DFT results

* tetragonal intermetallic TaPd2Au (#139): DFT (r2SCAN) lowest q = 0 optical phonon frequency ν_opt (minus sign if imaginary) 111.1 cm⁻¹
* cubic intermetallic MgCuNiIn (#216): DFT-PBEsol lowest q = 0 optical phonon frequency ν_opt (minus sign if imaginary) 117.5 cm⁻¹
* tetragonal intermetallic TiPt6Sn (#123): DFT-PBEsol lowest q = 0 optical phonon frequency ν_opt (minus sign if imaginary) 65.15 cm⁻¹
* YbRuSe3 (Pnma): SevenNet-0 (machine-learned potential) (remark: doubtful: it relaxed to a cell whose proportions differ from the given one's by over 8%) lowest q = 0 optical phonon frequency ν_opt (minus sign if imaginary) 41.21 cm⁻¹
* TiMnPtAl (F-43m): PET-OMat-S (machine-learned potential) lowest q = 0 optical phonon frequency ν_opt (minus sign if imaginary) 216.8 cm⁻¹
* tetragonal calcium zirconium titanium oxide (Ca2ZrTiO6) (#123): MACE-MPA-0+D3(BJ) (machine-learned potential) lowest q = 0 optical phonon frequency ν_opt (minus sign if imaginary) -192.8 cm⁻¹
* tetragonal hafnium zirconium boride (HfZrB2) (#123): DFT-PBEsol lowest q = 0 optical phonon frequency ν_opt (minus sign if imaginary) 141.2 cm⁻¹
* monoclinic Mg2BeCd2HgSe6 (#6): PET-OMat-S (machine-learned potential) lowest q = 0 optical phonon frequency ν_opt (minus sign if imaginary) 24.69 cm⁻¹
* tetragonal CdPbSeTe (#129): PET-MAD-S 1.6 (machine-learned potential) lowest q = 0 optical phonon frequency ν_opt (minus sign if imaginary) -85.73 cm⁻¹
* L12 LaSn3 (#221): MACE-MPA-0 (machine-learned potential) lowest q = 0 optical phonon frequency ν_opt (minus sign if imaginary) 33.75 cm⁻¹
* tetragonal intermetallic Pt4Au3Sn (#139): MACE-MPA-0 (machine-learned potential) lowest q = 0 optical phonon frequency ν_opt (minus sign if imaginary) 56.45 cm⁻¹
* Ba2CaNbSe6 (C2/m): SevenNet-0 (machine-learned potential) lowest q = 0 optical phonon frequency ν_opt (minus sign if imaginary) 26.26 cm⁻¹
* tetragonal magnesium potassium tin sulfide (MgK2SnS4) (#111): SevenNet-l3i5 (machine-learned potential) lowest q = 0 optical phonon frequency ν_opt (minus sign if imaginary) 63.64 cm⁻¹
* triclinic intermetallic MnWCr10 (#2): DFT-PBEsol lowest q = 0 optical phonon frequency ν_opt (minus sign if imaginary) 144.9 cm⁻¹
* orthorhombic intermetallic Co3PtCu2 (#38): EAM (force field) lowest q = 0 optical phonon frequency ν_opt (minus sign if imaginary) 126.4 cm⁻¹
* trigonal SnGe14Si (#156): PET-OMat-S (machine-learned potential) lowest q = 0 optical phonon frequency ν_opt (minus sign if imaginary) 28.98 cm⁻¹